Calculated properties

With MACE-MPA-0 (machine-learned potential), we obtain for Ge3C [P3m1] (remark: without LO-TO splitting) a highest zone-center phonon of 509 cm-1. Calculations on hcp Zr (uniaxial [11-20] strain of +2%) with EAM (force field) (remark: without LO-TO splitting) yield a highest zone-center phonon of 181 cm-1.